Heusler TiRu2Al (space group Fm-3m), Zn substituting for Al, 1 in 8
functional: PET-MAD-S 1.6 (machine-learned potential)
substitution energy E_sub: 1.79 eV

PdPtSi2 (space group Pmn2_1, No. 31), Ga-for-Si substitution (site 1 of 2), 1 out of 16
functional: DFT-LDA
substitution energy E_sub: -0.34 eV

Ba3N (space group P63/mcm), Y substituting for Ba, 1 in 18
functional: DFT (PBEsol)
substitution energy E_sub: -0.35 eV

HfSi5N8 (space group Pm), Ga substituting for Si (site 5 of 5), 1 in 15
functional: PET-OMat-S (machine-learned potential)
substitution energy E_sub: 2.85 eV

WTaS2Se2 (space group P3m1, No. 156), Br-for-Se substitution (next to 3 W), 1 out of 8
functional: r²SCAN+rVV10
substitution energy E_sub: 0.82 eV

Pb2SSe (space group Pmmn, No. 59), N-for-Se substitution, 1 out of 8
functional: PET-MAD-S 1.6 (machine-learned potential)
substitution energy E_sub: 3.07 eV

AlInCu2O4 (space group P-3m1, No. 164), Pb-for-Al substitution, 1 out of 4
functional: PET-OMat-S (machine-learned potential)
substitution energy E_sub: 5.32 eV

PdIrGe (space group P4/nmm, No. 129), Al-for-Ge substitution, 1 out of 8
functional: DFT (PBEsol)
substitution energy E_sub: -0.41 eV

zinc-blende SiGe (space group F-43m, No. 216), P-for-Ge substitution, 1 out of 16
functional: DFT (PBEsol)
substitution energy E_sub: 0.35 eV

Au3K3Sb2 (space group R-3m, No. 166), Sr-for-K substitution (14-fold site), 1 out of 12
functional: DFT (PBEsol)
remark: doubtful
substitution energy E_sub: -0.53 eV

Al3GaO6 (space group R3, No. 146), F-for-O substitution (site 1 of 2), 1 out of 24
functional: SevenNet-l3i5 (machine-learned potential)
substitution energy E_sub: 0.99 eV

TiHf2C3 (space group P2/m, No. 10), Mo-for-Ti substitution, 1 out of 4
functional: PET-OMAD-S (machine-learned potential)
substitution energy E_sub: 1.27 eV

LaRu3Si2 (space group P6/mmm), Ba substituting for La, 1 in 9
functional: DFT (PBEsol)
remark: doubtful
substitution energy E_sub: 2.12 eV

MoSi2-type Al2Fe, Sn-for-Al substitution, 1 out of 18
functional: PET-OMat-S (machine-learned potential)
substitution energy E_sub: 1.74 eV

VWSe2Te2 (space group P-6m2, No. 187), I-for-Te substitution, 1 out of 8
functional: MACE-MPA-0 (machine-learned potential)
remark: doubtful: it includes the strain energy of another functional's geometry
substitution energy E_sub: 0.09 eV

MoWS3Te (space group P3m1, No. 156), Sb-for-Te substitution, 1 out of 4
functional: DFT (PBE)
remark: doubtful: it includes the strain energy of another functional's geometry
substitution energy E_sub: 0.88 eV

WNbS2Se2 (space group Cm, No. 8), Sb-for-S substitution (next to 2 Nb and 1 W), 1 out of 12
functional: PBE+D3(BJ)
substitution energy E_sub: 2.44 eV

K2RbCl3 (space group I4/mmm), S substituting for Cl (next to 2 K and 4 Rb), 1 in 15
functional: DFT-LDA
remark: doubtful: it includes the strain energy of another functional's geometry
substitution energy E_sub: 3.72 eV

NbTaC2 (space group R-3m, No. 166), B-for-C substitution, 1 out of 14
functional: DFT (PBEsol)
substitution energy E_sub: 0.05 eV

In4GaAs5 (space group R3m), Se substituting for As (site 3 of 5), 1 in 20
functional: DFT (PBEsol)
remark: doubtful
substitution energy E_sub: -0.09 eV

Pd2Si (space group Pnma, No. 62), Cd-for-Pd substitution (4-fold site), 1 out of 16
functional: DFT (PBE)
remark: doubtful: it includes the strain energy of another functional's geometry
substitution energy E_sub: 2.52 eV

Sn3Ge2Si (space group P3m1, No. 156), As-for-Si substitution, 1 out of 4
functional: DFT (PBEsol)
remark: doubtful: it includes the strain energy of another functional's geometry
substitution energy E_sub: -0.01 eV

SbVS4 (space group P-6m2, No. 187), Ti-for-vanadium substitution, 1 out of 4
functional: PBE+D3(BJ)
substitution energy E_sub: -1.16 eV

Be2K2AsP (space group P-6m2, No. 187), Ge-for-As substitution, 1 out of 4
functional: MACE-MPA-0+D3(BJ) (machine-learned potential)
substitution energy E_sub: 1.85 eV

As2Te3 (space group C2/m, No. 12), Ge-for-As substitution (next to 6 Te), 1 out of 12
functional: r²SCAN+rVV10
substitution energy E_sub: 0.15 eV

SnGe3Si8 (space group P3m1, No. 156), Sb-for-Si substitution (site 5 of 8), 1 out of 24
functional: DFT (PBE)
remark: doubtful: it includes the strain energy of another functional's geometry
substitution energy E_sub: 0.82 eV

InBP2 (space group R3m, No. 160), Si-for-P substitution (4-fold site), 1 out of 14
functional: vdW-DF
remark: doubtful: it includes the strain energy of another functional's geometry
substitution energy E_sub: 1.47 eV

ZrSSe (space group P3m1, No. 156), I-for-Se substitution, 1 out of 9
functional: PET-OMat-S+D3(BJ) (machine-learned potential)
substitution energy E_sub: -0.19 eV

Mo2K3O7I (space group P6_3/mmc, No. 194), vanadium-for-Mo substitution, 1 out of 4
functional: DFT (PBEsol)
substitution energy E_sub: 0.68 eV

Nb2S3Se (space group P3m1), As substituting for Se, 1 in 4
functional: PET-OMAD-S (machine-learned potential)
remark: doubtful: it includes the strain energy of another functional's geometry
substitution energy E_sub: 1.44 eV

beta-MoB2, C-for-B substitution (site 1 of 2), 1 out of 16
functional: DFT (PBE)
remark: doubtful: it includes the strain energy of another functional's geometry
substitution energy E_sub: 1.35 eV

Ti2SrBaO6 (space group Cm, No. 8), Zr-for-Ti substitution (site 1 of 2), 1 out of 6
functional: DFT (PBEsol)
remark: doubtful
substitution energy E_sub: -0.56 eV